* surface-fluorinated wurtzite ZnO(10-10), θ(F) = 11.9 nm⁻², reaction Zn* + 2 F* + Al(CH3)3(g) → Zn vacancy + ZnF(CH3)(g) + AlF(CH3)2(g) at a top Zn atom (originally bonded to 4 F and 1 O), A = 1.34 nm² per surface cell: rev-vdW-DF2//r²SCAN+rVV10 (remark: r2SCAN+rVV10 missed its lab check on which materials etch; the surface is metastable, as it has a lower form) energy change of the overall reaction per etched atom 0.66 eV
* periodic bulk crystal of MgF2 in P42/mnm, etch reaction MgF2(s) + 2 Hacac(g) → Mg(acac)2(g) + 2 HF(g): r²SCAN+rVV10 energy change of the overall reaction per etched atom 2.78 eV
* chlorinated m-HfO2(-111), Cl areal density 9.2 × 10¹⁴ cm⁻², reaction Hf* + 4 Cl* + HCOOH(g) → Hf vacancy + HfCl3(HCOO)(g) + HCl(g) at a top Hf atom (originally bonded to 4 O and 3 Cl), A = 1.31 nm² per surface cell: RPBE//r²SCAN+rVV10 (remark: r2SCAN+rVV10 missed its lab check on which materials etch; includes the strain of a crowded layer; may include a rearrangement of the surface) energy change of the overall reaction per etched atom -2.14 eV
* periodic bulk crystal of InF3 in R-3c, etch reaction InF3(s) + HCOOH(g) → InF2(HCOO)(g) + HF(g): HSE06-D3(BJ)//r²SCAN+rVV10 (remark: only r2SCAN+rVV10 has a lab check's verdict) energy change of the overall reaction per etched atom 2.73 eV
* HfF4(100) with an extra HfF4 formula unit, reaction Hf* + 4 F* + HBr(g) → HfF3Br(g) + HF(g) at the added Hf atom (originally bonded to 6 F), A = 1.52 nm² per surface cell: ωB97M-V//r²SCAN+rVV10 (remark: r2SCAN+rVV10 missed its lab check on which materials etch) energy change of the overall reaction per etched atom 2.34 eV
* bulk ScF3 in Pm-3m, etch reaction ScF3(s) + 2 Hacac(g) → ScF(acac)2(g) + 2 HF(g): rev-vdW-DF2//r²SCAN+rVV10 (remark: only r2SCAN+rVV10 has a lab check's verdict) energy change of the overall reaction per etched atom 2.28 eV
* LiF (100) surface, reaction Li* + F* + NMe3(g) → Li vacancy + LiF(NMe3)(g) at a top Li atom (originally bonded to 5 F), A = 1.18 nm² per surface cell: RPBE//r²SCAN+rVV10 (remark: not checked against measurements) energy change of the overall reaction per etched atom 2.55 eV
* periodic bulk crystal of LaCl3 in P63/m, etch reaction LaCl3(s) + 3 Hhfac(g) → La(hfac)3(g) + 3 HCl(g): rev-vdW-DF2//r²SCAN+rVV10 (remark: only r2SCAN+rVV10 has a lab check's verdict) energy change of the overall reaction per etched atom 1.89 eV
* LaF3 (0001) surface, reaction La* + 3 F* + HI(g) → La vacancy + LaF2I(g) + HF(g) at a top La atom (originally bonded to 9 F), A = 1.33 nm² per surface cell: HSE06-D3(BJ)//r²SCAN+rVV10 (remark: r2SCAN+rVV10 missed its lab check on which materials etch) energy change of the overall reaction per etched atom 5.75 eV
* fluorinated (111) surface of cubic bixbyite In2O3, 3.4 F atoms/nm², reaction In* + 3 F* + TMEDA(g) → In vacancy + InF3(TMEDA)(g) (TMEDA = tetramethylethylenediamine) at a top In atom (originally bonded to 3 O and 3 F), A = 1.78 nm² per surface cell: rev-vdW-DF2//r²SCAN+rVV10 (remark: not checked against measurements) energy change of the overall reaction per etched atom 3.32 eV
* ZnF2 (110) surface, reaction Zn* + 2 F* + HNMe2(g) → Zn vacancy + ZnF(NMe2)(g) + HF(g) at a top Zn atom (originally bonded to 5 F), A = 1.65 nm² per surface cell: ωB97M-V//r²SCAN+rVV10 (remark: r2SCAN+rVV10 missed its lab check on which materials etch) energy change of the overall reaction per etched atom 4.44 eV
* HfF4 (100) surface, reaction Hf* + 4 F* + 2 HNMe2(g) → Hf vacancy + HfF2(NMe2)2(g) + 2 HF(g) at a top Hf atom (originally bonded to 6 F), A = 1.52 nm² per surface cell: ωB97M-V//r²SCAN+rVV10 (remark: r2SCAN+rVV10 missed its lab check on which materials etch) energy change of the overall reaction per etched atom 5.93 eV
* NiCl2 (10-14) surface, reaction Ni* + 2 Cl* + PMe3(g) → Ni vacancy + NiCl2(PMe3)(g) at a top Ni atom (originally bonded to 5 Cl), A = 1.44 nm² per surface cell: HSE06-D3(BJ)//r²SCAN+rVV10 (remark: not checked against measurements; a structure isn't fully relaxed; another spin state is close in energy) energy change of the overall reaction per etched atom 1.89 eV
* periodic bulk crystal of YF3 in Pnma, etch reaction YF3(s) + C2H6(g) → YF2(C2H5)(g) + HF(g): RPBE//r²SCAN+rVV10 (remark: only r2SCAN+rVV10 has a lab check's verdict) energy change of the overall reaction per etched atom 5.31 eV
* bare β-Ga2O3(010), reaction Ga* + 3 Hhfac(g) → Ga vacancy holding 3 H + Ga(hfac)3(g) at a top Ga atom (originally bonded to 3 O), 1.37 nm² cell: r²SCAN+rVV10 (remark: this method missed its lab check on which materials etch; the surface is metastable, as it has a lower form) energy change of the overall reaction per etched atom -4.37 eV
* periodic bulk crystal of Al2O3 in R-3c, etch reaction 1/2 Al2O3(s) + 3 HCOOH(g) → Al(HCOO)3(g) + 1.5 H2O(g): ωB97M-V//r²SCAN+rVV10 (remark: only r2SCAN+rVV10 has a lab check's verdict) energy change of the overall reaction per etched atom 0.79 eV
* CoCl2 (10-14) surface, reaction Co* + 2 Cl* + 2 PEt3(g) → Co vacancy + CoCl2(PEt3)2(g) at a top Co atom (originally bonded to 5 Cl), A = 1.49 nm² per surface cell: RPBE//r²SCAN+rVV10 (remark: not checked against measurements; another spin state is close in energy) energy change of the overall reaction per etched atom -1.16 eV
* GaF3(01-12) at its fivefold site, reaction Ga* + 3 F* + 2 SiCl4(g) → Ga vacancy + GaFCl2(g) + 2 SiFCl3(g) at a top Ga atom (originally bonded to 5 F), 2.01 nm² cell: RPBE//r²SCAN+rVV10 (remark: r2SCAN+rVV10 missed its lab check on which materials etch) energy change of the overall reaction per etched atom 0.60 eV
* periodic bulk crystal of MgO in Fm-3m, etch reaction MgO(s) + 2 HCl(g) + TMEDA(g) → MgCl2(TMEDA)(g) + H2O(g) (TMEDA = tetramethylethylenediamine): rev-vdW-DF2//r²SCAN+rVV10 (remark: only r2SCAN+rVV10 has a lab check's verdict) energy change of the overall reaction per etched atom -0.88 eV
* amorphous AlF3, reaction Al* + 3 F* + 2 SiCl4(g) → Al vacancy + AlFCl2(g) + 2 SiFCl3(g) at a top Al atom (originally bonded to 5 F), 1.39 nm² cell: rev-vdW-DF2//r²SCAN+rVV10 (remark: r2SCAN+rVV10 missed its lab check on which materials etch; one site of one small amorphous model) energy change of the overall reaction per etched atom 3.20 eV
* fluorinated monoclinic ZrO2(-111) surface at a F coverage of 18.0 nm⁻², reaction Zr* + 4 F* + 3 C2H6(g) → Zr vacancy + ZrF(C2H5)3(g) + 3 HF(g) at a top Zr atom (originally bonded to already come out onto the surface, 6.4 Å from its site, and has 6 F), 1.33 nm² cell of a rebuilt version of the surface: rev-vdW-DF2//r²SCAN+rVV10 (remark: r2SCAN+rVV10 missed its lab check on which materials etch; the surface has many rebuilt forms, and lower ones may exist; the surface is metastable, as it has a lower form) energy change of the overall reaction per etched atom 9.47 eV
* bulk CoO in Fm-3m, etch reaction CoO(s) + 2 Hacac(g) → Co(acac)2(g) + H2O(g): HSE06-D3(BJ)//r²SCAN+rVV10 (remark: only r2SCAN+rVV10 has a lab check's verdict; another spin state is close in energy) energy change of the overall reaction per etched atom 0.12 eV
* β-ZrF4 (100) surface, reaction Zr* + 4 F* + Si(CH3)3(OCH3)(g) → Zr vacancy + ZrF3(OCH3)(g) + SiF(CH3)3(g) at a top Zr atom (originally bonded to 6 F), A = 1.54 nm² per surface cell: HSE06-D3(BJ)//r²SCAN+rVV10 (remark: r2SCAN+rVV10 missed its lab check on which materials etch) energy change of the overall reaction per etched atom 2.91 eV
* CuCl2 (001) surface, reaction Cu* + 2 Cl* + Hhfac(g) → Cu vacancy + CuCl(hfac)(g) + HCl(g) at a top Cu atom (originally bonded to 4 Cl), A = 1.67 nm² per surface cell: r²SCAN+rVV10 (remark: this method missed its lab check on which materials etch; a lower magnetic state may exist) energy change of the overall reaction per etched atom 3.17 eV